First-principles data

crystal & case & method & remark & shortest bond from adsorbate C to surface Ta [Å] \\
\hline
C$_2$H$_4$ adsorbate on the unpassivated Ta-terminated θ-TaN(0001) surface & intact molecule, surface coverage 1.12 nm^-2 & rev-vdW-DF2 & the surface is metastable, as it has a lower form & 2.27 \\